First-principles data

We ran r2SCAN on ZrO2 (P21/c) (baddeleyite structure, axes a < b < c, β = 99°, in tension along [010], other stresses relaxed) and found that its bond distance r_Zr–O (bond with the largest elongation, ε_tensile = 0%) is 2.266 Å, its bond distance r_Zr–O (bond with the largest elongation, ε_tensile = 1%) is 2.270 Å, its bond distance r_Zr–O (bond with the largest elongation, ε_tensile = 2.5%) is 2.280 Å, its bond distance r_Zr–O (bond with the largest elongation, ε_tensile = 5%) is 2.311 Å, its bond distance r_Zr–O (bond with the largest elongation, ε_tensile = 7.5%) is 2.358 Å and its bond distance r_Zr–O (bond with the largest elongation, ε_tensile = 8.8%) is 2.401 Å.